Calculated properties

* pristine monoclinic HfO2(001), Ru atom (bonded to 7 C, and to O of the surface) of intact adsorbed Ru(EtCp)2, coverage = 0.95/nm2: HSE06 ΔSCF on r2SCAN+rVV10 geometries (remark: its lab check passed, but had no case like this; the surface is metastable, as it has a lower form; partly dissociated, with a bond stretched by over 18%; its calibration, in a metal, may not carry over; a bond of the surface opens; less sure for a transition metal in a compound) Ru 3d5/2 binding energy (referenced to the vacuum level of the adsorbate-free surface, calibrated to one measured line) 286.06 eV
* polar orthorhombic (Pca21) ZrO2 with Pr on 6.25% of the cation sites and compensating vacancies on 1.56% of the O sites, 0 GPa, one Zr30Pr2O63 quasirandom supercell, spatially uniform +P to −P switching, cross-plane oxygen motion through Pbcm: r2SCAN+rVV10 mean anion displacement relative to the cations 0.708 Å, effective charge of an anion over its travel -2.02 e
* Ir(111) slab with a p(2×2) array of O adatoms in threefold fcc positions (¼ monolayer), surface O atom (bonded to Ir, and to Si of the adsorbate; 0.8 Å above the adsorbate-free surface's top heavy atom) beside reacted SiMe2Cl2 (split into C2H6ClSi (on Ir and O) and Cl (on Ir)), coverage = 0.98/nm2: PBEsol ΔSCF on r2SCAN+rVV10 geometries (remark: its lab check passed, but had no case like this; other products may be lower) O 1s BE (vs. EF, one-point calibration to experiment) 529.74 eV
* Mn_Al substitutional defect at the coincidence-site interface of NiAl(110) and cubic (3C) SiC(111) with Si termination, one solute atom per 1.16 nm², with SiC strained 1.4% and -0.6% to fit a 10:14 surface-cell match at 10.9° rotation: PBEsol (remark: the same calculation in r2SCAN missed its lab check; an idealized interface, with no sites tried inside the SiC; includes a transfer of charge that parted faces wouldn't have) Rice-Wang ΔW_sep per solute, solute retained on the cleaved SiC surface (< 0 embrittling) 1.84 eV
* interstitial-type O defect near the boundary of non-crystalline HfO2 on non-crystalline InGaZn4O7, d = 0.1 Å from interface 2 into a-HfO2, bonding: 1 O (q = +2), 2 Hf + 1 In (q = -2): r²SCAN (remark: one site in one model; shallow levels aren't counted; the defect moves or rebonds away from this site) thermodynamically stable charge state with EF at the valence band maximum of amorphous InGaZn4O7 1 e, defect charge state with the Fermi level at the conduction band edge of amorphous InGaZn4O7 -2 e
* a-SiO2/a-InGaZnO4 stack, added N atom (bonded to 1 Si at 1.70 Å, 2 Zn at 1.93 to 2.10 Å and 1 In at 2.12 Å; 0.3 Å into the amorphous InGaZnO4 from the interface) at an O vacancy with 2 N in place of 2 O beside it (charge +5; spin moment 1 μB; 1.4 Å into the amorphous InGaZnO4 from the interface) in a stack: HSE06 (remark: one small model of the interface; includes a wider rearrangement of the stack; an unsure alignment; atoms move off their sites; the defect has rebonded away from its first site) IAO partial charge on N in the ground state -1.36 e
* 2H-AlN, pair made of Ge incorporated on the Al sublattice and Be incorporated on the Al sublattice, charge -1, spin 1/2, about Cs symmetry, nucleus: N with 1 Be at 1.79 Å, 2 Al at 1.89 Å and 1 Ge at 1.95 Å, 1.95 Å from the atom with the most spin: HSE06 (remark: this charge is never the stable one) ¹⁴N HFC principal value Aii (lowest in magnitude) 50.7 MHz, nitrogen-14 hyperfine interaction tensor eigenvalue with the middle absolute value 50.9 MHz, ¹⁴N HFC tensor principal value of greatest magnitude 70.8 MHz, core spin-polarisation contribution to the ¹⁴N Fermi contact term -5.79 MHz
* bare GaN(10-10), ordered monolayer of the amine C6H7N (R-NH2 → RNH2*, R = phenyl), 2.43 molecules per nm², 2 per cell: rev-vdW-DF2 (remark: this kind of calculation missed its lab check; protons moved, so the layer isn't quite the equation's product) ML thickness (top atom of uncoated substrate to top atom of film, leaving out H) 3.8 Å
* ZnTe in F-43m, Si incorporated on the Te sublattice, 1×10²⁰ cm⁻³ of defects in the -2 charge state, neglecting phonon-carrier scattering: r2SCAN + T-matrix and Boltzmann transport (remark: this method missed its lab check on dopants that give free carriers; the change in the bonds probably reaches beyond the atoms calculated) lattice thermal conductivity κL at 300 K in the mass-only approximation for defect scattering 15.3 W/mK
* amorphous Ga-Zn oxide (Ga:Zn = 5:1), Ga atom (bonded to 4 O; 2.47 Å from the defect) at an O vacancy holding one H (charge +1; as H on metal; the missing O was bonded to 3 Ga; nearest metals Ga at 1.7 Å, Ga at 2.3 Å, Ga at 2.5 Å, Ga at 2.9 Å and Ga at 3.3 Å): HSE06 on r2SCAN geometries (remark: such values missed their lab check; a learned potential made the glass) ⁷¹Ga QCC (C_Q) 21.5 MHz
* MoN in Pnma, In incorporated on the N sublattice, chemical potentials bounded by the elemental phases or spontaneous vacancy formation, competing compounds not considered: PBEsol on r2SCAN geometries (remark: not checked against measurements; the perfect host can distort, which makes this less sure) In impurity formation energy in the Mo-rich limit, referenced to bulk In 7.96 eV, In impurity formation energy in the N-rich limit, referenced to bulk In 9.03 eV
* zinc blende GaN co-doped with 12.5% Sr and 12.5% Zr on the cation sites, relaxed lattice parameters and positions (zero stress), one Ga36Sr6Zr6N48 SQS, no configurational averaging: PBEsol (remark: not checked against measurements; sensitive to the k-mesh or electronic state) energy above the wurtzite phase 38.2 meV per formula unit